LiSrSb in Pnma | HSE06 with independent particles | independent-particle optical dielectric constant from the HSE06 band structure: 8.42 | optical absorption coefficient at 193 nm (HSE06 bands): 122.32 per μm
kesterite Ag2ZnGeS4 in I-4 | r2SCAN | mass per unit volume: 4.66 g/cm3 | E_hull (compound itself excluded from the hull): -14 meV atom⁻¹ | cohesive energy per atom: 3.35 eV/atom [experimental value: Ag2ZnGeS4 (tetragonal): density = 4.6799 g/cm³ (calculated from X-ray lattice parameters)]
perovskite RuPbO₃ in Pnma, (100) slab | r2SCAN (remark: perhaps lowered by a distortion) | surface energy γ: 0.89 J m-2
orthorhombic ZrGeTe₃ in Pnma | r2SCAN | volume per atom: 33.6 Å3/atom
VFeAs2 in P21/m | r2SCAN | formation energy from the elements: -0.35 eV/atom
orthorhombic AgPtLa in Cmcm | r2SCAN | net magnetization: 0.00 μ_B/atom
pyrite-type MgSe2 in Pa-3 | Boltzmann equation in r²SCAN+rVV10 | relative coherence contribution to the lattice thermal conductivity at room temperature (BTE, r2SCAN): 1.83 % | highest-to-lowest directional ratio of lattice thermal conductivity κl at room temperature obtained by solving the BTE with r2SCAN force constants: 1.00 | lattice thermal conductivity along the least conductive direction at room temperature (BTE, r2SCAN): 7.39 W m⁻¹ K⁻¹ | average frequency-normalised phonon broadening at room temperature from r2SCAN including dispersion interactions: 1.1 % | κl,avg (300 K, phonon BTE, r2SCAN): 7.39 W m⁻¹ K⁻¹
LiBO2 in I-42d, (110) surface | r²SCAN+rVV10 | surface energy γ: 1.08 J m-2
AuBe5-type Cu₅Zr, wavelength: 633, thickness: 10 | PBEsol | smallest principal value of ħω_p: 3.92 eV | intermediate principal plasma energy normalized to the largest: 1 | R at 633 nm: 63 % | negative of the ratio of the real to the imaginary part of the permittivity at 633 nm: 0.27 | CIELAB L*: 81 | redness (a*): 4
Ba3ZnO4 in R-3c | phonons at Γ and the response to a field (r²SCAN+rVV10) | static dielectric constant εs (AMSET input): 20.7 | effective polar-optical-phonon (POP) energy: 47 meV
orthorhombic GaMg₂PN₄ in Pmn2₁ | HSE06 | volume per atom: 10.9 Å3/atom
FeTiTe in F-43m | HSE06 | calculated energy band gap: 2.03 eV